Simulation summary

Q: What does r2SCAN+rVV10 give for LiInO2 (R-3m)?
A: The energy of formation is -2.0 eV per atom.

Q: What does r2SCAN+rVV10 give for monoclinic Rh2AgSe4 (C2/m)?
A: The energy of formation is -0.4 eV per atom.

Q: What does B3LYP give for tetragonal Zn8Be8Ge15OsN32 (P-4)?
A: The energy of formation is -0.3 eV per atom.

Task: estimate the r²SCAN result for orthorhombic Be2CdMgS4 (C222_1).
Answer: energy of formation -1.1 eV per atom